When orthorhombic Y2Zn3In3 in Pmmm, orthorhombic is calculated with DFT (r2SCAN), the real part of the dielectric function at 633 nm is -12 and the Im(ε) at 633 nm is 33. When hexagonal Y3PtZn3Si2 in P-62m, hexagonal is calculated with DFT (r2SCAN), the real part of the dielectric function at 633 nm is 8.0 and the Im(ε) at 633 nm is 20. When TiMoGe4 in Cmmm is calculated with DFT (r2SCAN), the real part of the dielectric function at 633 nm is 6.0 and the Im(ε) at 633 nm is 26. We ran DFT (r2SCAN) on tetragonal BaPtGa6 in P4/mmm, tetragonal and found that its real part of the dielectric function at 633 nm is -5.0 and its Im(ε) at 633 nm is 20. When monoclinic Sc2PtGa in P2_1/m, monoclinic is calculated with DFT (r2SCAN), the real part of the dielectric function at 633 nm is -4.4 and the Im(ε) at 633 nm is 18. When hexagonal YNi3Al2 in P6/mmm, hexagonal is calculated with DFT (r2SCAN), the real part of the dielectric function at 633 nm is -11 and the Im(ε) at 633 nm is 19. When Hf4ZnSnN2 in P-6m2 is calculated with DFT (r2SCAN), the real part of the dielectric function at 633 nm is -2.6 and the Im(ε) at 633 nm is 18. When hexagonal Ru6CuP4 in P-6m2, hexagonal is calculated with DFT (r2SCAN), the real part of the dielectric function at 633 nm is 3.8 and the Im(ε) at 633 nm is 27. When hexagonal TiMnSn in P6_3/mmc, hexagonal is calculated with DFT (r2SCAN), the real part of the dielectric function at 633 nm is 4.7 and the Im(ε) at 633 nm is 17. When hexagonal MgGa2 in P6/mmm, hexagonal is calculated with DFT (r2SCAN), the real part of the dielectric function at 633 nm is -42 and the Im(ε) at 633 nm is 23. We ran DFT (r2SCAN) on tetragonal VNi2Cu in P4/mmm, tetragonal and found that its real part of the dielectric function at 633 nm is -5.0 and its Im(ε) at 633 nm is 24. When tetragonal La6Sn3N2 in I4/mmm, tetragonal is calculated with DFT (r2SCAN), the real part of the dielectric function at 633 nm is 6.3 and the Im(ε) at 633 nm is 12.